Ru(0001), with a quarter layer of O in hcp hollows (2×2), C atom (in C13H17HfO; bonded to 3 H and C; 3.1 Å above the adsorbate-free surface's top heavy atom) of reacted Hf(MeCp)2Me(OMe) (split into C13H17HfO (on O) and CH3 (on Ru)), coverage 0.57 per nm² by PBEsol ΔSCF on r2SCAN+rVV10 geometries (remark: not checked against measurements; other products may be lower) => core-level C 1s binding-energy shift (relative to C bonded to 3 H and C in gaseous Hf(MeCp)2Me(OMe), after adding the adsorbate-free surface's work function) -0.29 eV
amorphous SiO2 surface at a coverage of 4.1 F atoms per nm², C atom (bonded to 3 H and N; one of 2 alike) of intact adsorbed 1,3-dimethylimidazol-2-ylidene, adsorbed at an areal density of 0.69/nm² by HSE06 ΔSCF on r2SCAN+rVV10 geometries (remark: not checked against measurements; one small patch, and a learned potential made the glass; the surface is metastable, as it has a lower form) => core-level C 1s binding-energy shift (relative to C bonded to 3 H and N in gaseous IMe) 0.58 eV
amorphous HfO2 surface at a coverage of 6.7 F atoms per nm², C atom (bonded to 3 H and In, and to Hf of the surface) of intact adsorbed InMe3, adsorbed at an areal density of 0.84/nm² by r2SCAN ΔSCF on r2SCAN+rVV10 geometries (remark: not checked against measurements; one small patch, and a learned potential made the glass; the surface is metastable, as it has a lower form) => C 1s BE shift relative to C coordinated to 3 H and one In in trimethylindium (TMI) vapor -0.12 eV, initial-state effect on the C 1s CLBE shift, referenced to C bonded to 3 H and In in InMe3 vapor 1.14 eV, final-state component of the C 1s XPS shift relative to C with 3 H and In neighbors in gaseous trimethylindium -1.26 eV
NH2/NH-terminated β-Si3N4(0001) with 6.0 NH2 nm⁻² and 6.0 NH nm⁻², C atom (in a molecule with no bond to the surface; bonded to 3 H and N; one of 4 alike) of intact adsorbed Mo(NtBu)2(NMe2)2, adsorbed at an areal density of 0.67/nm² by PBEsol ΔSCF on r2SCAN+rVV10 geometries (remark: not checked against measurements) => C 1s XPS binding-energy shift relative to C bonded to 3 H and N in gaseous (tBuN)2(Me2N)2Mo -0.93 eV
SiO2/4H-SiC(1-100) interface, C atom (bonded to 4 Si at 1.87 to 1.89 Å; 3.2 Å from the defect's centre; 3.7 Å into the 4H-SiC from the interface) at a C vacancy (charge 0; 5.6 Å into the 4H-SiC from the interface) in a stack by PBEsol ΔSCF on HSE06 geometries (remark: atoms' shifts narrowly missed their lab check; one small model of the interface) => C 1s binding energy minus its average over interior sites of the 4H-SiC without the defect -0.11 eV, C 1s initial-state shift with respect to the average binding energy in the interior of the 4H-SiC without the defect -0.04 eV, final-state contribution to the C 1s core-level shift relative to the mean line inside defect-free 4H-SiC -0.07 eV